Computed values

| crystal | symmetry | measured | method | remark | E<sub>form</sub> [eV per atom] |
|---|---|---|---|---|---|
| NbNiSi3 | Cmmm | - | r2SCAN+rVV10 | - | -0.29 |
| HfTi<sub>2</sub>S<sub>6</sub> | P-31m | - | LDA | - | -1.66 |
| Al<sub>2</sub>SbAs | P-6m2 | - | SevenNet-l3i5 (machine-learned potential) | - | -0.12 |
| ZrRh<sub>5</sub> | Cmmm | - | r2SCAN | - | -0.46 |
| K2NiF4-type strontium orthotitanate | - | formation enthalpy = -2287.4 kJ/mol, or -3.3868 eV/atom (298 K) | RPA@r2SCAN | doubtful: it includes the strain energy of another functional's geometry | -3.32 |
| NbAgGe<sub>2</sub> | P4/nmm | - | r2SCAN | - | -0.14 |
| KCuSe | P4/nmm | - | MACE-MPA-0 (machine-learned potential) | - | -0.61 |
| Hf<sub>2</sub>AlSi<sub>2</sub> | Immm | - | PET-OMat-S (machine-learned potential) | - | -0.64 |
| KRbMnF<sub>5</sub> | Pmmm | - | PBEsol | - | -2.68 |
| VIn2AlO6 | R3 | - | HSE06 | doubtful: it includes the strain energy of another functional's geometry | -2.29 |
| ZrAgSi<sub>2</sub> | P4/nmm | - | HSE06 | - | -0.37 |
| La2Ti2HfZrPt4 | C222 | - | HSE06 | - | -0.98 |
| Mn4ZnGaC2 | P-6m2 | - | r2SCAN | doubtful: two programs disagree under PBEsol | -0.16 |
| WPtNi<sub>6</sub> | P4/mmm | - | PET-OMat-S (machine-learned potential) | - | -0.08 |
| TlHgSbBr<sub>6</sub> | P312 | - | PBEsol | - | -0.73 |
| CuScBrI<sub>3</sub> | P1 | - | rVV10 | - | -1.22 |
| MgGe2O5 | Cmcm | - | HSE06 | - | -1.99 |
| Ca<sub>2</sub>MgAg<sub>4</sub>Ga<sub>3</sub> | P-4m2 | - | HSE06 | doubtful: it includes the strain energy of another functional's geometry | -0.26 |
| CO2 | Fm-3m | - | RPA@r2SCAN | - | 2.42 |
| Ba<sub>2</sub>YZrO<sub>6</sub> | C2/m | - | MACE-MPA-0 (machine-learned potential) | - | -3.13 |
| CdHgSSe | P3m1 | - | RPA@r2SCAN | doubtful: it includes the strain energy of another functional's geometry | -0.48 |
| LaPtAl | C2/m | - | OFR2 | doubtful: it includes the strain energy of another functional's geometry | -1.00 |
| SrPdSb<sub>3</sub> | I4mm | - | PET-OMat-S (machine-learned potential) | - | -0.52 |
| KLiZn<sub>3</sub>O<sub>4</sub> | Cm | - | PBEsol | - | -1.56 |
| Lu<sub>2</sub>Nb<sub>2</sub>SiO<sub>9</sub> | C2/m | - | r2SCAN | doubtful: it includes the strain energy of another functional's geometry | -3.19 |
| Mg2AgAl | P63/mmc | - | HSE06 | doubtful: it includes the strain energy of another functional's geometry | -0.09 |
| AlSiSbN4 | R3 | - | PBEsol | - | -0.29 |
| In<sub>5</sub>N<sub>2</sub>PAs<sub>2</sub> | R3m | - | PET-MAD-S 1.6 (machine-learned potential) | - | -0.07 |
| MnNi<sub>2</sub>Bi<sub>3</sub>S<sub>6</sub> | C2/m | - | HSE06 | doubtful | -0.41 |
| Au<sub>3</sub>Ga<sub>3</sub>S<sub>3</sub>Te<sub>2</sub>Se | Cm | - | PBEsol | - | -0.16 |
| ZnIn4As4S | R3m | - | PBEsol | - | -0.26 |
| Bi<sub>10</sub>Te<sub>3</sub> | R-3m | - | r2SCAN+D3(BJ) | - | -0.10 |